Computed values

Formula & Symmetry & Functional & Result & experimental value \\
\hline
Ir3RhGe4 & Pm & DFT-r2SCAN & ρ_calc 12.98 g/cm³; decomposition energy (negative if stable) 0 meV per atom; energy of cohesion 5.69 eV per atom; Fermi-level density of states 0.49 per eV per atom & - \\
Ni13La4 & R-3m & DFT-r2SCAN & ρ_calc 8.30 g/cm³; decomposition energy (negative if stable) 50 meV per atom; energy of cohesion 4.69 eV per atom; Fermi-level density of states 0.66 per eV per atom & - \\
Cu(NO3)2 & Pmn21 & r²SCAN+U+rVV10 & ρ_calc 2.79 g/cm³; decomposition energy (negative if stable) -74 meV per atom & - \\
CdGeO3 ilmenite & R-3 & DFT-r2SCAN & ρ_calc 6.83 g/cm³; decomposition energy (negative if stable) 12 meV per atom; energy of cohesion 4.33 eV per atom & CdGeO3 (diopside type, C2/c): density 5.7 g/cm³ (direct density measurement) \\
InCdCs2OF5 & I4mm & r²SCAN+rVV10 & ρ_calc 5.87 g/cm³; decomposition energy (negative if stable) 92 meV per atom; energy of cohesion 3.90 eV per atom & - \\
CuGaAlO4H & Pmn21 & r²SCAN+D4 & ρ_calc 5.04 g/cm³; decomposition energy (negative if stable) 23 meV per atom & - \\
VDyO4 & I41/amd & DFT-r2SCAN & ρ_calc 5.79 g/cm³; decomposition energy (negative if stable) -203 meV per atom & - \\
NbTa3Si2 & Cmmm & DFT-r2SCAN & ρ_calc 11.91 g/cm³; decomposition energy (negative if stable) 14 meV per atom; energy of cohesion 7.22 eV per atom; Fermi-level density of states 0.50 per eV per atom & - \\
Al2SiB2 & P63cm & DFT-r2SCAN & ρ_calc 2.77 g/cm³; decomposition energy (negative if stable) 3 meV per atom; energy of cohesion 4.88 eV per atom & - \\
VCuO3 & Imma & r²SCAN+U & ρ_calc 3.32 g/cm³; decomposition energy (negative if stable) 112 meV per atom & - \\
CaPd5Zn2 & I4/mmm & DFT-r2SCAN & ρ_calc 9.37 g/cm³; decomposition energy (negative if stable) 2 meV per atom; energy of cohesion 3.79 eV per atom; Fermi-level density of states 0.23 per eV per atom & - \\
ReCuAgCl6 & P21 & r²SCAN+rVV10 & ρ_calc 4.73 g/cm³; decomposition energy (negative if stable) 26 meV per atom; energy of cohesion 3.37 eV per atom & - \\